Q: What does harmonic transition-state theory on optB88-vdW//rev-vdW-DF2 give for the reaction Co(CH3CH(CH3)NC(CH2)NCH(CH3)CH3)(iPr-amd)* → Co(iPr-amd)* + CH3CH(CH3)NC(CH2)NCH(CH3)CH3* on Co/Si-terminated CoSi2(110) (iPr-amd: N,N'-diisopropylacetamidinate) (remark: the same calculation in rev-vdW-DF2 missed its lab check on barriers; no saddle was found on the path)?
A: The decadic logarithm of the forward rate coefficient in s⁻¹ at 200 °C is 10.6, the decadic logarithm of the forward rate coefficient in s⁻¹ at 300 °C is 11.0, the decadic logarithm of the forward rate coefficient in s⁻¹ at 400 °C is 11.3 and the log10(k_rev/s⁻¹) at 300 °C, per site at unit coverages is -9.9.

Q: What does harmonic transition-state theory on optB88-vdW//rev-vdW-DF2 give for Ir(acac)(CO)2* → Ir(CO)2* + acac* on Ir(111)/C2H5 (5.0 C2H5 per nm²) (1.61 nm² cell, acac: acetylacetonate) (remark: the same calculation in rev-vdW-DF2 missed its lab check on clean surfaces' barriers; DFT didn't follow the whole path; may be too fast, as any rise to the separated fragments isn't counted)?
A: The decadic logarithm of the forward rate coefficient in s⁻¹ at 200 °C is -22.6, the decadic logarithm of the forward rate coefficient in s⁻¹ at 300 °C is -16.6, the decadic logarithm of the forward rate coefficient in s⁻¹ at 400 °C is -12.4 and the log10(sr) at 300 °C, with sr the reactive sticking coefficient without blocking by the layer is -24.3.